DFT results

| Formula | Symmetry | Method | ΔH_f [eV per atom] |
|---|---|---|---|
| MgOScY2 | P4/mmm | SCAN+rVV10 | -1.4 |